Simulation summary

At the harmonic transition-state theory on r2SCAN+rVV10//rev-vdW-DF2 level, CHCCCHC* → CHCC* + CHC* on the Si-terminated C49-TiSi2(021) surface (a < c < b) (remark: the same calculation in rev-vdW-DF2 missed its lab check on barriers) shows a log10 of the reverse rate constant in s⁻¹ at 300 °C, per site at unit coverages of 4.2.
At the harmonic transition-state theory on RPBE//rev-vdW-DF2 level, the elementary step SiBrI3* + * → SiI3* + Br* on tetragonal MoSi2(112) with Si termination shows a log10 of the reverse rate constant in s⁻¹ at 300 °C, per site at unit coverages of -2.1 and a log10 of the probability of reaction per surface impingement from the gas at 300 °C of -8.3.
At the harmonic transition-state theory on optB88-vdW//rev-vdW-DF2 level, O2* dissociation to 2 O* on acac/Ru(0001) at 1.9 acac/nm² (1.59 nm² cell, acac: acetylacetonate) (remark: the same calculation in rev-vdW-DF2 missed its lab check on clean surfaces' barriers; no saddle, as the path falls straight to the products) shows a log10 of the reverse rate constant in s⁻¹ at 300 °C, per site at unit coverages of -15.9.
At the harmonic transition-state theory on RPBE//rev-vdW-DF2 level, the reaction MoH2Cp2* + O* → MoH2(Cp)* + cyclo[CH(O)CHCHCHCH]* on Mo(110) shows a log10 of the reverse rate constant in s⁻¹ at 300 °C, per site at unit coverages of 0.1.